Calculated properties

Task: estimate the BEEF-vdW on rev-vdW-DF2 geometries result for an ordered monolayer of the thiol C4H10S (R-SH → RS* + ½ H2, R = butyl) on bare TiN(100) (remark: not checked against measurements; a small difference, which magnifies errors).
Answer: ΔE_rxn per additional molecule for a coverage change from 3.20 to 3.74 nm⁻² (exothermic if negative) -0.2 eV and ΔE_rxn per additional molecule for a coverage change from 3.74 to 4.48 nm⁻² (exothermic if negative) -1.3 eV